B3LYP-D4/C-PCM with no outer waters run on [TeO2(C2H4NO2)(OH)3]2− in water, octahedral, singlet, ligand bound by 1 amine N; ligand, in any protonation state: glycinate finished: harmonic wavenumber of the highest-frequency mode = 3755 cm⁻¹